Computed values

Compound; System; Theory; Remark; Result
Si dangling bond back-bonded to three Si atoms near the Al2O3/Si(001) interface; 0.5 Å into the Si from interface 2, the lower (001) face of Si against Al2O3, total charge 0, reaction: Si-H → bare Si + H in a nearby bond; HISS; "one path at one site in one model; the same calculation in HSE06 missed its lab check"; "ETS − EIS 2.70 eV; activation energy for the reverse reaction, Ea,r 0.86 eV; ΔE_rxn 1.84 eV"
O vacancy near the interface of HfO2/SiO2 on Si(001); 0.3 Å into the Si from interface 1, the upper (001) face of Si against SiO2, total charge 0, reaction: among the atoms of Si-Si + HCl, a step that breaks Si-Si, Hf-Cl and O-H and forms Si-H, Si-Cl and Si-H; r2SCAN+rVV10; "one path at one site in one model; a more direct path may be much lower; an end point may not be fully relaxed; more than one step, with one saddle converged; not checked against measurements"; ETS − EIS 1.84 eV
a Si dangling bond (backed by three C) near the interface of nitrided SiO2 on the polar faces of 4H-SiC; 0.7 Å into the 4H-SiC from interface 1, the Si face, (0001), of 4H-SiC against nitrided SiO2, total charge 0, reaction: Si-H + H2O → Si-OH + H2; HSE06; "one path at one site in one model; not checked against measurements"; "ETS − EIS 1.30 eV; activation energy for the reverse reaction, Ea,r 2.52 eV; ΔE_rxn -1.22 eV"
Si(001) surface covered with Si4O5N2; Si dangling bond (backed by three Si, a model of the Pb1 centre) near the interface, 1.0 Å into the Si from interface 2, total charge 0, reaction: Si-H + H′2 → Si-H′ + HH′; HISS; "one path at one site in one model; the same calculation in HSE06 missed its lab check"; "ETS − EIS 3.61 eV; activation energy for the reverse reaction, Ea,r 3.61 eV; ΔE_rxn 0.00 eV"